First-principles data

Compound	Symmetry	Case	Method	Remark	Highest-frequency Γ mode without LO–TO splitting [cm⁻¹]
W2MoSi6	C222	(100) plane strained biaxially by +1.6%	MACE-MPA-0 (machine-learned potential)	without LO-TO splitting	398
Al4TiC4	P-3m1	-	SevenNet-l3i5 (machine-learned potential)	without LO-TO splitting	826